Calculated properties

Formula	Case	Method	Remark	Result
α-cristobalite SiO2(101) with 4.9 single silanols per nm²	reaction O-SnI3* + H2O → O-SnI2(OH)* + HI (co-reactant's ligand exchange; following O-H* + SnI4 → O-SnI3* + HI; the grafted Sn is bonded to one O of the surface), 1.63 nm² cell	transition-state theory on HSE06-D3(BJ)//r2SCAN+rVV10 with a CCSD(T) cluster correction	r2SCAN+rVV10 missed its lab check on barriers; the products lie above the transition state; the saddle may be that of another motion	log10(k_f/s⁻¹) at 300 °C starting from the adsorbed pre-reaction complex 1.6; log10(k_f/s⁻¹) at 400 °C starting from the adsorbed pre-reaction complex 3.1
non-crystalline Si3N4 with surface concentrations [NH2] = 4.3 nm⁻² and [NH] = 4.3 nm⁻²	etch step (*N)2SiF2 + HF(g) + H2O(g) → (*N)SiF3 + *NH + H2O(g) (HF breaking the Si-N back bond, with H2O as the proton's relay; once the site has reacted with 1 HF), Si site with initial bond lengths Si-F 1.59, 1.60 Å and Si-N 1.71, 1.73 Å, breaking the 1.71 Å bond, 1.16 nm² cell	transition-state theory on rev-vdW-DF2//r2SCAN+rVV10	r2SCAN+rVV10 missed its lab check on barriers; a proton is already shared or passed in the adsorbed state; its edge-sharing tetrahedra may be unusually reactive; one patch of a glass that a learned potential made; one site of one small amorphous model; the surface is metastable, as it has a lower form	log₁₀[k(25 °C)/s⁻¹] for reaction from the adsorbed complex -9.1; log₁₀[k(250 °C)/s⁻¹] for reaction from the adsorbed complex 0.2; log₁₀[k(600 °C)/s⁻¹] for reaction from the adsorbed complex 5.1
hydrogen-terminated Si(111) surface	reaction GaCH3(g) + H* → GaH(CH3)* (insertion in a surface bond) at a surface Si atom, lateral cell area of 1.15 nm²	transition-state theory on r2SCAN+rVV10	not checked against measurements	lg(k/s⁻¹), adsorbed state → TS, at 800 °C 10.0